Simulation summary

Task: estimate the r2SCAN result for O interstitial in amorphous In-Zn-O (In:Zn = 5:1) (site relaxing to a peroxide at q = 0, d(O–In) = 2.13, 2.21 Å on the first O and 2.14, 2.33, 2.63 Å on the second) (remark: a learned potential made the glass; not checked against measurements, and a related check on crystals missed; one site in one model).
Answer: (0/2-) transition level above the valence band 0.52 eV

Q: What does r2SCAN+rVV10 give for an N atom (in C2H6N; bonded to 2 C, and to 2 Ru of the surface) of the adsorbed product of the step SiMe3* → SiMe2* + Me* (earlier: SiMe3(NMe2) dissociates at its bond to NMe2) on adsorbate-free Ru (0001) facet (surface concentration Γ = 0.99 nm⁻²) (remark: the product may have lower forms)?
A: The d_N-C is 1.46 Å, the min. N-Ru bond length (to surface) is 2.12 Å, the longest adsorbate–surface N–Ru bond is 2.17 Å and the height along the surface normal, measured from the adsorbate-free slab's topmost heavy atom is 1.8 Å.

Task: estimate the PBEsol ΔSCF on r2SCAN+rVV10 geometries result for a surface O atom (bonded to Ga and In, and to Ga of the adsorbate; 0.1 Å below the adsorbate-free surface's top heavy atom) beside intact adsorbed GaMe3 on bare amorphous InGaZnO4 (coverage 0.86 per nm²) (remark: its lab check passed, but had no case like this; one small patch, and a learned potential made the glass; at best metastable, as a reacted form is lower).
Answer: O 1s core-level binding energy (CLBE, from the surface's pre-adsorption vacuum level, aligned to one measured peak) 536.33 eV and O 1s chemical shift referenced to the substrate's own O 1s line 0.24 eV

Q: What does RPBE give for the Σ5 (110)/(7-10)[001] asymmetric tilt grain boundary in bcc Nb (remark: not checked against measurements; the work of separation may be too high; may not be converged; may depend on the cell's size)?
A: The work of separation into two free surfaces is 2.90 J/m².

Task: estimate the RPBE on rescaled PBEsol geometries result for the solute Co on the (110) surface of Mo in Im-3m (unreconstructed, with the step along [1-11], on the vicinal (5 4 -1) surface with terraces 11.5 Å wide, one Co per 8.1 Å of step, with Co attached to the step as an adatom).
Answer: atomic magnetic moment of cobalt 1.1 μB

Task: estimate the r2SCAN result for W2CoB2 in Immm, #71 (r2SCAN-relaxed structure, a < b < c).
Answer: areal ballistic conductance for transport normal to the (111) plane 0.730 ×10¹⁵ S/m²

Q: What does r2SCAN-D4/SMD//B3LYP-D4 give for the aqueous cleavage of the Al-O bond of [Al(OH)3-OSi(OH)3]⁻ (a cluster model of a silicate of Al) by F⁻ (3 further explicit waters, etchant at 1 mol/L, a path on which the metal first binds the new group) (remark: this method missed its lab check; continuum solvation is poor at so high a charge; includes the metal's uptake of water; the metal may hold too few waters; forms with a further bridge, which can be much lower, were left out)?
A: The G_rel of the reactant complex (RC) at 25 °C, with the infinitely separated reactants set to zero is 8.2 kJ/mol, the ΔG of TS1 for Al-F bond formation at 25 °C with respect to the separate reactants is 27.6 kJ/mol, the Gibbs energy with respect to the infinitely separated reactants of the intermediate with the bond intact and a new group other than water coordinated to the metal at 25 °C is 10.8 kJ/mol, the ΔG of TS2 vs. separated reactants (Al–O cleavage, 25 °C) is 41.8 kJ/mol and the ΔGPC relative to isolated reactants (T = 25 °C) is 23.8 kJ/mol.

Task: estimate the r2SCAN+rVV10//rev-vdW-DF2 result for the reaction SiCl2CH3* → SiClCH3* + Cl* on Co(0001) (remark: not checked against measurements).
Answer: surface reaction energy ΔE, each adsorbate in its own cell -0.57 eV

Q: What does rev-vdW-DF2 give for EtCpH adsorbed on Ru/Si-terminated CsCl-type RuSi(110) (EtCpH: 1-ethylcyclopentadiene) (remark: this method missed its lab check on binding energies)?
A: The Gibbs adsorption energy within the harmonic approximation at 200 °C and 10 Pa is 0.01 eV, the Gibbs adsorption energy within the harmonic approximation at 300 °C and 10 Pa is 0.31 eV and the Gibbs adsorption energy within the harmonic approximation at 400 °C and 10 Pa is 0.60 eV.

Q: What does RPBE on r2SCAN+rVV10 geometries give for a polar Pca2_1 Hf0.5Zr0.5O2(001) slab between the Ti faces of two TiN(111) electrodes shorted together (thickness 8 cation planes, ordered alloy, NaCl-type TiN strained to the film, abrupt single-domain model, cubic fluorite as the polarization reference, top interface with 1/2 additional O per outermost cation, polarization down (away from the top)) (remark: the same calculation in HSE06 missed its lab check; the film became distorted at an interface)?
A: The conduction-band offset from the electrode Fermi level (P away from the interface) is 0.59 eV, the electron barrier height for polarization directed toward the interface is 0.46 eV, the hole injection barrier at the electrode from which the polarization points away is 3.54 eV and the hole barrier height for polarization directed toward the interface is 3.67 eV.

Q: What does r2SCAN give for Zn on Si's site in Si2N2O in Cmc21 (net spin 2 μB at charge 0 and 1 μB at charge -1, in a metastable form at charge -1)?
A: The mass-weighted atomic displacement between the relaxed 0 and -1 charge states is 1.29 amu^½ Å and the ΔR_max between charge states 0 and -1 is 0.11 Å.

Q: What does HSE06 give for interstitial H in zinc-blende GaAs in F-43m (charge 0, spin 1/2, about C3v symmetry, nucleus: Ga with 4 As at 2.44 to 2.46 Å, 5.86 Å from the atom with the most spin, mean of 3 alike) (remark: this charge is never the stable one; the isotropic part lacks core polarization)?
A: The gallium-69 contact hyperfine constant is 91.2 MHz and the anisotropic part (A∥ − a_iso)/2 of the ⁶⁹Ga hyperfine interaction is 2.96 MHz.